Calculated properties

| formula | symmetry | case | experiment | functional | theoretical VBM–CBM gap [eV] |
|---|---|---|---|---|---|
| ordered Hf₀.₂₅Zr₀.₂₅Ti₀.₅N | Cmmm | (001) plane strained biaxially by +4.5%, remaining dimensions unchanged | - | PBEsol | 0.00 |
| AlN | F-43m | -0.75% uniaxial strain along [111] | unstrained AlN (zinc blende, F-43m): band gap 5.34 eV (indirect) | B3PW91 | 4.91 |
| HgPtF₆ | R-3m | - | - | PBE0@PBE | 4.31 |
| CaCdZn₆S₈ | P-42m | - | - | PBE0@PBE | 3.73 |
| GaAl₂BAs₄ | Cm | uniaxial [100] strain of +0.8% | - | r2SCAN | 0.54 |
| Fe₄Co₃Pd | Im-3m | uniaxial [111] strain of +3% | - | LDA | 0.00 |
| γ-tellurium(IV) oxide | - | uniaxial [100] strain of +2.4% | unstrained TeO2 (α, P41212): optical gap 3.75 eV | HSE06@PBE | 4.07 |
| ordered Ge₀.₃Si₀.₇ | Imm2 | -1.5% (001) biaxial strain | Ge0.3Si0.7 (alloy, amorphous): optical gap 1.5 eV (film, hydrogenated (a-Si1-xGex:H)) | r2SCAN | 0.50 |
| ordered HfS₁.₅Se₀.₅ | P3m1 | - | - | PBE+D3(BJ) | 0.00 |
| K₃TaNb₂O₉ | Cm | (100) plane strained biaxially by +2%, remaining dimensions unchanged | - | HSE06@PBE | 4.03 |
| Mg₅Zn₂O₇ | I4/mmm | uniaxial [001] strain of +1.2% | - | PBEsol | 2.32 |
| ordered Sc₀.₂₅Ga₀.₂₅Al₀.₅N | P4mm | - | - | r2SCAN | 1.22 |